Simulation summary

formula  case  functional  remark  result
AlSb (F-43m) with Si on 1.56% of the Al sites (2.7×10²⁰ cm⁻³)  periodic array of neutral dopants, at the undoped r2SCAN+rVV10 lattice, no spin-orbit coupling  LAK on r2SCAN geometries  not checked against measurements; the conduction band edge is ill-defined  dopant-induced shift of the lowest CBM sublevel -0.185 eV; unfolding weight of the lowest-energy CBM sublevel 20 %; shift with doping of the next-to-lowest level of the split conduction band minimum (CBM) 0.014 eV; fraction of conduction-band-edge spectral weight in the second lowest of the split levels 76 %
clean (1-102)-oriented α-Al2O3 surface  surface O atom (bonded to H and 3 Al; donating an H bond to Br; 0.1 Å above the adsorbate-free surface's top heavy atom) beside reacted HBr (split into Br (on Al) and H (on O)), adsorbed at an areal density of 0.82/nm²  r2SCAN ΔSCF on r2SCAN+rVV10 geometries  its lab check passed, but had no case like this; other products may be lower  O 1s core ionization energy (relative to the vacuum level of the surface with no adsorbate, calibrated using one experimental peak) 537.70 eV; O 1s core-level shift with respect to the substrate line 1.69 eV; O 1s CLS in the initial-state approximation, relative to the substrate peak 1.32 eV; final-state term of ΔE_B(O 1s) relative to the substrate peak 0.37 eV
reaction in which H3PO4 cleaves the Mo–N bond of MoO2(OH)-NHMoO2OH, a model fragment of an oxidised molybdenum nitride surface, in an aqueous medium  3 extra explicit H2O, [etchant] = 1 M, incoming ligand coordinates to the metal first  ωB97M-V/SMD//B3LYP-D4  this method missed its lab check; rough, as its top isn't a saddle; the metal has fewer neighbors than in many solids, so may react far more easily than its film; the metal may hold too few waters; ωB97M-V's barriers on metals are below measured ones; forms with a further bridge, which can be much lower, were left out  Gibbs free energy barrier at 25 °C (largest rise from the reactants or any preceding minimum) 21.0 kJ/mol; lg(k/s⁻¹) per bond from Eyring theory at 25 °C and c(etchant) = 1 mol/L 9.1
Si self-diffusion along the Σ19 (331)[1-10] symmetric tilt grain boundary in diamond-cubic Si  charge state 0  DD-PBE0  not checked against measurements  Si self-interstitial atom formation energy 2.64 eV
OH-terminated α-cristobalite SiO2(101) with 4.9 single Si-OH groups per nm²  band of the Si-O stretch of O bonded to Ge and Si (mixed with the Ge-O stretch of O bonded to Ge and Si; one mode per cell) at the reacting site after the step Ge-O-H* + HfCl4 → Ge-O-HfCl3* + HCl (earlier: GeCl4 binds at O-H and loses Cl as HCl, then H2O replaces the grafted group's Cl with OH, releasing HCl (three times)), in-plane cell area of 1.6 nm²  r2SCAN+rVV10  the product may have lower forms  average interatomic distance in the bonds that stretch 1.623 angstrom; Cartesian IFC between the bonded atoms in the bond direction 24.8 eV/Å²; contribution of the assigned motion to the band 64 %
monolayer PbGeS2 in the SnS structure, Ge and S on top, Pb and S at the bottom  coherent reversal path at constant lattice  r2SCAN+rVV10  not checked against measurements  barrier to polarisation reversal 208.98 meV per 4-atom cell
an As vacancy near the interface of pseudomorphic In0.5Ga0.5As on InP(001)  3.7 Å into the In0.5Ga0.5As from interface 1, at a site bonded to 2 Ga + 2 In  HSE06  one site in one model; one charge is only metastable; this method missed its lab check; includes rebonding  ΔQ between the relaxed geometries of charge states +3 and +1 18.3 amu^½ Å
gas-phase proton-transfer reaction Mo(CH3O)Cl4 + CH3OH → Mo(CH3O)2Cl3 + HCl  -  ωB97M-V//ωB97X-D3(BJ)  this method missed its lab check on transition metals' reaction enthalpies  heat of reaction ΔH at 298 K -28.1 kJ/mol; ΔG of reaction at 100 °C and 1 bar -17.5 kJ/mol; ΔG of reaction at 200 °C and 1 bar -14.6 kJ/mol; ΔG of reaction at 300 °C and 1 bar -11.8 kJ/mol; ΔG of reaction at 400 °C and 1 bar -9.1 kJ/mol
gaseous MoCp2Br  name: bromobis(cyclopentadienyl)molybdenum  binary-encounter-Bethe (BEB) theory on Hartree-Fock orbitals with an ωB97M-V threshold  not checked against measurements; its ionization threshold is unsure  total EI cross section (8 eV) 0.289 Å²; total EI cross section (10 eV) 1.21 Å²; total EI cross section (12 eV) 3.40 Å²
reaction NiCp(NO)* → Ni(cyclo[CCHCHCHCH])(NO)* + H* on Ni/Si-terminated NiSi(010) (axes b < a < c)  -  rev-vdW-DF2  this method puts whole depositions too far uphill; an adsorbate's ring lies on the surface, and has nearly left its metal  reaction energy E_rxn, non-interacting separate adsorbates -0.12 eV
hydroxylated h-La2O3(0001) with 10.0 OH nm⁻²  S atom (in SH; bonded to H, and to La of the surface; accepting 5 H bonds from O) of reacted H2S (split into SH (on La) and H (on O)), adsorbed at an areal density of 0.83/nm²  r2SCAN ΔSCF on r2SCAN+rVV10 geometries  not checked against measurements; one of several forms of this termination; the surface is metastable, as it has a lower form; other products may be lower  initial-state contribution to the S 2p3/2 core-level shift relative to S bonded to 2 H in gas-phase H2S -3.10 eV
β-Si3N4(0001) with 6.0 NH2 and 6.0 NH per nm²  reaction N-AlEt2* + NH3 + NH3 → N-AlEt(NH2)* + C2H6 + NH3 (co-reactant's ligand exchange; following N-H* + AlEt3 → N-AlEt2* + C2H6; the grafted Al is bonded to one N and two NH2 of the surface), 1.50 nm² cell  rev-vdW-DF2//r2SCAN+rVV10  r2SCAN+rVV10 missed its lab check on barriers  ΔE_TS (vs. separated reactants) 0.01 eV; backward activation energy from the adsorbed product complex 1.15 eV